DFT results

compound & symmetry & case & theory & remark & result \\
\hline
TiNbMoS6 & - & sheet & GFN1-xTB (tight binding) & - & computed band gap 0.00 eV \\
CaSc4Zn5 & P4/mmm, tetragonal & (110) facet, 9.5 Å film & HSE06 hybrid DFT & doubtful: it includes the strain energy of another functional's geometry & surface energy 1.23 J/m² \\